Task: estimate the PET-OMat-S (machine-learned potential) result for tetragonal Ni5GeSi in P4/mmm, #123.
Answer: bulk elastic modulus 184 GPa

Q: What does GGA-PBEsol give for tetragonal AgSc2AsSe2 in I-4m2, #119?
A: The bulk elastic modulus is 56 GPa.

Task: estimate the PET-OMat-S (machine-learned potential) result for tetragonal Ti2Co3Al in P4/mmm, #123.
Answer: bulk elastic modulus 160 GPa

Q: What does vdW-DF2 give for tetragonal ordered Mg0.5Zn0.5La in P4/mmm, #123?
A: The bulk elastic modulus is 37 GPa.

Q: What does SevenNet-l3i5 (machine-learned potential) give for tetragonal AgLaCoAl2 in P4/mmm, #123?
A: The bulk elastic modulus is 81 GPa.

Task: estimate the GGA-PBEsol result for orthorhombic Zn2Hg2SSeTe2 in Cmm2, #35.
Answer: bulk elastic modulus 53 GPa

Q: What does HSE give for trigonal Ga3AlP2Sb2 in P3m1, #156?
A: The bulk elastic modulus is 66 GPa.

Task: estimate the PET-OMat-S (machine-learned potential) result for monoclinic Cs2AuScH6 in Cm, #8.
Answer: bulk elastic modulus 12 GPa

Q: What does PET-OMAD-S (machine-learned potential) give for rhombohedral LaRhH6 in R-3m, #166 (remark: doubtful: it relaxed to a cell whose proportions differ from the given one's by over 8%)?
A: The bulk elastic modulus is 135 GPa.

Q: What does SevenNet-l3i5 (machine-learned potential) give for BaPtAuIn in R3m?
A: The bulk elastic modulus is 53 GPa.

Q: What does GGA-PBEsol give for tetragonal V3Pd2 in I4/mmm, #139?
A: The bulk elastic modulus is 200 GPa.

Task: estimate the GGA-PBEsol result for rhombohedral Co3NiTe8 in R-3, #148.
Answer: bulk elastic modulus 103 GPa

Task: estimate the LDA result for trigonal Cd3HgS2Te2 in P3m1, #156.
Answer: bulk elastic modulus 52 GPa

Task: estimate the GGA-PBEsol result for SnGe2SiSe8 in P-4.
Answer: bulk elastic modulus 18 GPa

Task: estimate the GGA-PBEsol result for hexagonal YRh2Zn3 in P6/mmm, #191.
Answer: bulk elastic modulus 135 GPa

Task: estimate the PET-OMAD-S (machine-learned potential) result for cubic LaY3Se4 in Pm-3m, #221.
Answer: bulk elastic modulus 82 GPa

Task: estimate the Stillinger-Weber (force field) result for orthorhombic CdHg2Se2Te in Cmc2_1, #36.
Answer: bulk elastic modulus 49 GPa

Q: What does HSE give for hexagonal Ba2HgAuAs2 in P-6m2, #187?
A: The bulk elastic modulus is 43 GPa.

Task: estimate the LDA result for hexagonal BiTeF in P6_3mc, #186.
Answer: bulk elastic modulus 39 GPa

Task: estimate the GGA-PBEsol result for SrRuNi in Imma.
Answer: bulk elastic modulus 111 GPa

Q: What does PET-OMat-S+D3(BJ) (machine-learned potential) give for SrPtO3 in Cmcm?
A: The bulk elastic modulus is 154 GPa.

Task: estimate the GGA-PBEsol result for orthorhombic Al5P3O3 in Pmm2, #25.
Answer: bulk elastic modulus 82 GPa

Task: estimate the GGA-PBEsol result for tetragonal CuInBr4 in I-4, #82.
Answer: bulk elastic modulus 7 GPa

Task: estimate the rVV10 result for PtTeCl2 in P-1.
Answer: bulk elastic modulus 30 GPa

Task: estimate the PET-OMat-S (machine-learned potential) result for cubic MgAuPtAl in F-43m, #216.
Answer: bulk elastic modulus 124 GPa

Q: What does HSE give for orthorhombic VWIr2 in Cmmm, #65?
A: The bulk elastic modulus is 343 GPa.

Task: estimate the SevenNet-l3i5 (machine-learned potential) result for monoclinic Sc2NbPt6Ni3 in C2/m, #12.
Answer: bulk elastic modulus 197 GPa

Task: estimate the MACE-MPA-0 (machine-learned potential) result for KRuO3 in P21/m.
Answer: bulk elastic modulus 52 GPa

Task: estimate the PET-OMat-S (machine-learned potential) result for rhombohedral CaMn3O6 in R3, #146.
Answer: bulk elastic modulus 136 GPa

Q: What does GGA-PBEsol give for cubic WV2 in Fd-3m, #227?
A: The bulk elastic modulus is 251 GPa.

Task: estimate the MACE-MPA-0 (machine-learned potential) result for HfTi2FeOs2Al6 in Imm2.
Answer: bulk elastic modulus 176 GPa

Task: estimate the GGA-PBEsol result for trigonal SrMgPd2Zn2 in P-3m1, #164.
Answer: bulk elastic modulus 66 GPa